Simulation summary

When the band of the bend of OH bonded to Si (6 modes per cell) at the reacting site before the step O-H* + HfCl4 → O-HfCl3* + HCl on α-quartz SiO2(10-10) with a vicinal OH density of 7.6 per nm² (1.3 nm² cell) is calculated with r²SCAN+rVV10 (remark: such values missed their lab check in r2SCAN+rVV10), the harmonic wavenumber of the lowest mode in the band is 992 cm^-1, the highest harmonic frequency in the band is 1051 cm^-1, the ν̃_harm (E ⊥ surface) is 1034 cm^-1 and the harmonic frequency ω as probed by a surface-parallel IR field is 1024 cm^-1.